cubic BAs [F-43m], interstitial Cr, neutral, 1e20 defects/cm³
functional: HSE06 (partly with r²SCAN force constants) + T-matrix and Boltzmann transport
remark: the same calculation in r2SCAN missed its lab check; from a small supercell, whose images affect the defect strongly
mean phonon-defect scattering rate (1.5 THz): 0.45 ns⁻¹
mean phonon-defect scattering rate (2 THz): 1.7 ns⁻¹
mean phonon-defect scattering rate (3 THz): 17 ns⁻¹
mean phonon-defect scattering rate (4 THz): 140 ns⁻¹
mean phonon-defect scattering rate (6 THz): 120 ns⁻¹
mean phonon-defect scattering rate (8 THz): 93 ns⁻¹

α-Al₂O₃ [R-3c, #167], substitutional silicon on the aluminum site, [defect] = 1×10²⁰ cm⁻³, q = -1, ignoring scattering from mobile carriers
functional: PBEsol (partly with r²SCAN force constants) + T-matrix and Boltzmann transport
remark: the same calculation in r2SCAN missed its lab check on dopants that give free carriers; the defect's scattering is probably a little low; rough, as a distortion around the defect is nearly unstable
mean phonon-defect scattering rate (2 THz): 62 ns⁻¹
mean phonon-defect scattering rate (3 THz): 250 ns⁻¹
mean phonon-defect scattering rate (4 THz): 48 ns⁻¹
mean phonon-defect scattering rate (6 THz): 200 ns⁻¹
mean phonon-defect scattering rate (8 THz): 150 ns⁻¹
mean phonon-defect scattering rate (12 THz): 150 ns⁻¹